DFT results

Formula, Symmetry, Case, Theory, Result, measured
AgPb2GaS4, Pmn2_1, -, DFT (PBEsol), volume 26 Å³ per atom, -
MnAlGe, Pmmn, spins up-down-up-down, HSE06 hybrid DFT, density of states within about 0.4 eV of the Fermi level 0.329 states/eV per atom; largest spin moment on one atom 3.397 μB, "MnAlGe (Cu2Sb type, P4/nmm): ordered moment = 1.7 μB (for Mn, M(I) site)"